| compound | space group | case | functional | remark | result |
|---|---|---|---|---|---|
| gas-phase EI fragmentation pathway NiCl$_{2}$(AsH$_{3}$) + e⁻ → [NiCl$_{2}$]⁺ + AsH$_{3}$ + 2e⁻ | - | - | B2GP-PLYP-D3(BJ)//ωB97X-D3(BJ) | not checked against measurements; a ground state's spin is unsure | thermochemical onset at 0 K 12.14 eV |
| OH-terminated amorphous SiO$_{2}$ (4.1 OH nm⁻²) | - | band of the bend of OH bonded to Si (mixed with the Si-O stretch of OH bonded to Si; motion of the slab's own bonds; the 2nd highest in wavenumber of 4 such; one mode per cell) at the reacting site before the step O-H* + Hf(NEtMe)4 → O-Hf(NEtMe)3* + HNEtMe, 1.5 nm² cell | rev-vdW-DF2 | not checked against measurements; one small patch, and a learned potential made the glass | IR intensity per cell with the field normal to the surface 0.0 km/mol |
| wurtzite AlN co-doped with Mg (8.33% of cation sites) and Hf (8.33% of cation sites) | - | (0001) film at 0% biaxial strain, one quasi-random Al40Mg4Hf4N48 cell | r2SCAN+rVV10 | not checked against measurements | low-frequency dielectric constant for E ⊥ c, clamped cell 8.32; static relative permittivity ε$_{r}$ along c at constant strain 10.76 |
| 180° domain wall on (010) in polar orthorhombic (Pca21) Hf$_{0.5}$Zr$_{0.5}$O$_{2}$ | - | with the tetragonal pattern reversed and the polar layers in register, which is locally Pbca, cations ordered in planes that alternate along c, at -2% biaxial strain across the polar axis | DFT (PBEsol) | not checked against measurements | domain wall energy per unit area -59.7 mJ/m²; energy barrier for rigid translation of the entire wall by one step, O crossing the cation plane 185.0 mJ/m²; polarisation change across the domain wall, with oxygen crossing the cation plane 131.6 μC cm⁻² |
| a-Al$_{2}$O$_{3}$ with a surface OH coverage of 7.2 per nm² | - | reaction O-H* + AlMe2(OiPr) → O-AlMe(OiPr)* + CH4 (AlMe2(OiPr) = isopropoxodimethylaluminium) at a full inhibitor layer of acetylacetone (enol) (bound by Hacac + OH* → C5H7O2* + H2O; 3.6 per nm²), less one molecule per cell,, 1.11 nm² cell | r2SCAN+rVV10 | one patch of a glass that a learned potential made; the slab has a lower form | r‡(H–C) for the reacting atoms 1.41 Å; r‡(Al–O) for the reacting atoms 1.77 Å; r‡(O–H) for the reacting atoms 1.24 Å; r‡(Al–C) for the reacting atoms 2.15 Å |
| nitrogen-on-oxygen substitutional defect in amorphous indium-gallium-zinc oxide (In:Ga:Zn molar ratio of 2:2:1) | - | at an O site originally bonded to Ga at 1.86 Å, Ga at 1.92 Å, In at 2.17 Å, Fermi level at the conduction band minimum, against ½N2 and ½O2 | HSE06 hybrid DFT | a learned potential made the glass; not checked against measurements, and a related check on crystals missed; a single hole may be bound too weakly; one site in one model | E$_{f}$ (q = 0) 4.61 eV |
| single Ir atom on freestanding 1H-MoS$_{2}$ monolayer with one S vacancy in the top S layer | - | - | rev-vdW-DF2 on r2SCAN+rVV10 geometries | the same calculation in r2SCAN+rVV10 missed its lab check | E$_{sheet}$ + E$_{free}$ atom − E$_{sheet}$+atom at the most stable site 5.62 eV; energy at the penetration transition state, referenced to the free atom -1.39 eV; relative energy of the deepest site (zero: adatom on pristine sheet) -2.17 eV; energy of the penetration transition state referenced to the adatom on the pristine sheet 2.06 eV |
| TiN | Fm-3m | step along [010] on the (100) surface, unreconstructed, one layer high, from the vicinal (301) surface with terraces 6.3 Å wide | DFT (PBEsol) | - | drop in ledge energy per repeat length on geometry optimization 440 meV; number of missing neighbors within 2.53 Å per step period, in excess of those of the terraces 2; unit cell length along the step edge 4.21 Å; height of the surface step 2.11 Å |
| diamond cubic silicon | No. 227 | H in an interstitial position, charge +1, no free-carrier scattering, 1e20 defects/cm³ | PBEsol (partly with r2SCAN force constants) + T-matrix and Boltzmann transport | the same calculation in r2SCAN missed its lab check on dopants that give free carriers; rough, as an atom is too loosely held to be harmonic; rough, as it relaxed to another structure than r2SCAN's; that move may be an artifact of one k-point; rough, as its distortion may be an artifact of one k-point | lattice thermal conductivity (LTC) at T = 200 K 148 W/mK; lattice thermal conductivity (LTC) at T = 400 K 67.7 W/mK; lattice thermal conductivity (LTC) at T = 600 K 44.3 W/mK |
| reaction YI$_{2}$(g) + e⁻ → YI(g) + I⁻(g) | - | - | r2SCAN-D4//ωB97X-D3(BJ) | not checked against measurements | thermochemical onset at 0 K 1.00 eV |
| non-crystalline In-Zn oxide of metal composition In:Zn = 1:2 | - | In atom (bonded to 5 O; 2.70 Å from the defect) at interstitial H (charge +1; as a hydroxyl; nearest metals Zn at 2.4 Å, Zn at 2.6 Å, Zn at 2.6 Å, In at 2.7 Å and Zn at 2.8 Å) | r2SCAN meta-GGA | not checked against measurements; a learned potential made the glass; without the cell's charged background, about 0.2 eV higher per unit of positive charge; with the core hole its sign may differ | initial-state In 1s core-level binding energy shift relative to the In average in the defect-free film 0.24 eV; ΔE$_{B}$(In 1s, initial state) with respect to the same site in the defect-free cell 0.10 eV |
| WOCl$_{4}$ adsorbed on Si-terminated t-WSi$_{2}$(112) | - | - | rev-vdW-DF2 | this method missed its lab check on binding energies; some starts fell apart, so it may be short-lived | G$_{ads}$ (harmonic), 10 Pa, 200 °C -0.95 eV; G$_{ads}$ (harmonic), 10 Pa, 300 °C -0.68 eV; G$_{ads}$ (harmonic), 10 Pa, 400 °C -0.41 eV |
| CH2ICH adsorbed on W(110) | - | - | RPBE//rev-vdW-DF2 | the same calculation in rev-vdW-DF2 missed its lab check; some starts fell apart, so it may be short-lived | formation energy (gas-phase references: CH$_{4}$, HI, H$_{2}$) 1.78 eV |
| clean Co(0001) surface | - | N atom (bonded to 3 Co of the surface) of reacted NF3 (split into N (on Co) and 3 × F (on Co)), coverage 1.19 per nm² | PBEsol ΔSCF on r2SCAN+rVV10 geometries | its lab check passed, but had no case like this; other products may be lower | N 1s core-level binding energy (CLBE, Fermi-level reference, aligned to one measured peak) 396.79 eV |
| Pca2₁ HfO$_{2}$ with 6.25% Ce on the cation sites | - | clamped to the polar phase's (111) plane at -2% biaxial strain, in its own lowest orientation, one quasi-random Hf30Ce2O64 cell | r2SCAN+rVV10 | not checked against measurements | energy relative to the polar o-phase (Pca2_1) film -0.3 meV per formula unit |
| diamond-cubic germanium | - | pair made of a substitutional C impurity and F in an interstitial position, in its lowest form at each charge | r2SCAN meta-GGA | - | lowest of the three principal elastic dipole components, charge +1, Fermi level pinned to the VBM (positive = lattice dilation) -7.9 eV; median eigenvalue of P$_{ij}$ for q = +1 and E$_{F}$ = E$_{v}$ (positive = lattice expansion) -7.5 eV; largest principal value of the elastic dipole tensor in charge state +1 with the Fermi level at the VBM (positive for lattice expansion) 3.0 eV |